Calculated properties

Formula; System; Theory; Remark; ΔW_sep per solute atom (Rice-Wang), solute on the TiN fracture surface, negative for embrittlement [eV]
Cu at the coincidence interface of Mo(001) with TiN(001); one solute atom per 0.79 nm², matched at 8:9 surface cells, rotated by 45°, TiN strained by -0.7% and -0.7%; RPBE; "the same calculation in r2SCAN missed its lab check; an idealized interface, with no sites tried inside the TiN"; 2.86